Computed values

LaScPd2Ga2 (P-3m1), (10-10) surface, 7.7 Å film / hybrid DFT (HSE06) / work function φ 3.7 eV
La3Pt8Y (Cm), Ag_Pt center (site 1 of 4), 1/24 substitution / DFT (LDA) (remark: doubtful: it includes the strain energy of another functional's geometry) / substitution energy 1.4 eV
MoSeTe (P6_3mc), neutral v_Te center, 24-atom supercell, referenced to the pure elements / rSCAN (remark: doubtful: it includes the strain energy of another functional's geometry) / E_f 2.4 eV
BaPbTiSnO6 (Pmmm) / GAM / GH 80.33 GPa / E_VRH 203.3 GPa / ω_max(Γ) of the simulation cell 684.9 cm⁻¹ / νH 0.265 / longitudinal wave speed cL in a polycrystal 5.865 km s⁻¹ / transverse elastic wave velocity in the polycrystal 3.314 km s⁻¹
Mg5Zn (Pmmm), Cd_Zn center, 1/12 substitution / hybrid DFT (HSE06) / substitution energy 0.0 eV
NbRh5Si (P4/mmm), Fe_Rh center (11-fold site), 1/20 substitution / DFT-PBEsol / substitution energy 0.9 eV
CoFeNi4 (Pmm2) / DFT-PBEsol (remark: without LO-TO splitting) / maximum zone-center phonon frequency (no LO-TO splitting) 285 cm⁻¹
AgNiSe3 (C2/m) / MACE-MPA-0 (machine-learned potential) / bulk modulus K 71 GPa
MgSiO3 post-perovskite (Cmcm), Pb substituting for Si, 25% Pb / hybrid DFT (HSE06) / doped-site bond distance d_avg, averaged over the 6 nearest neighbours 2.214 Å / volume change per atom 22.63 %
WRhPt (Imm2), (100) surface, 5.5 Å film / r2SCAN+SOC (remark: doubtful: it includes the strain energy of another functional's geometry) / γ_surf 2.6 J m⁻²
CaPtAl2, (11-20) film, about 9 Å thick (on the ordered crystal's own axes), with Ga for the outermost Al / HISS / theoretical VBM–CBM gap 0.0 eV
AsSn2Te(11-20) surface (R3m), 4.1 Å thick layer / SCAN+rVV10 (remark: doubtful: it includes the strain energy of another functional's geometry) / γ_surf 0.4 J m⁻²
Ge2La3Ni3(001) surface (Cmcm), 7.9 Å thick layer / HISS / work function φ 3.2 eV
As4Cu11SbSe16 (P1) / DFT (LDA) / N(E) within ~0.4 eV of EF 0.463 states/eV per atom
scheelite-type YVO4 (I41/a), Ru substituting for V, 1 in 4 / hybrid DFT (HSE06) (remark: doubtful) / theoretical widest DOS gap near the Fermi level EF 2.071 eV [expt.: undoped YVO4 (I41/amd): optical gap 4.0 eV (absorption edge, approximate)]
GaIn2La3Rh2 (Amm2) / DFT (LDA) (remark: doubtful: it includes the strain energy of another functional's geometry) / formation energy -0.6 eV/atom
Co3VZr2 (R-3m) / hybrid DFT (HSE06) / c33 371.4 GPa / c44 46.80 GPa / νH 0.304 / longitudinal wave speed cL in a polycrystal 6.072 km s⁻¹ / transverse elastic wave velocity in the polycrystal 3.220 km s⁻¹ / elastic Debye temperature θD 445.3 K
GePtTe(010) surface (Pca2_1), 12.6 Å thick layer / HISS / theoretical minimum direct band gap 0.829 eV
Hf3La4O12 (R-3) / DFT (r2SCAN) / me* 1.62 m0
Cl3Gd2N (Pbcn), neutral v_Cl center (8-fold site), 24-atom supercell, referenced to the pure elements / DFT-PBEsol / E_f 4.2 eV
Nb3Sb (Pm-3n), neutral v_Sb center, cell size N_atoms = 32 / DFT-PBEsol / N(E) within ~0.4 eV of EF 0.968 states/eV per atom
AlGa4InP6 (C2), Mg_In center, 1/4 substitution / PET-MAD-S 1.6 (machine-learned potential) / substitution energy -0.2 eV
cadmoselite (CdSe), Ca_Cd center, 1/18 substitution / hybrid DFT (HSE06) / theoretical widest DOS gap near the Fermi level EF 1.684 eV / theoretical occupied-unoccupied gap 1.684 eV [expt.: undoped CdSe (P63mc): band gap 1.74 eV (300 K)]
Ti3CuZn2 (P4/mmm) / DFT-PBEsol / N(E) within ~0.4 eV of EF 1.119 states/eV per atom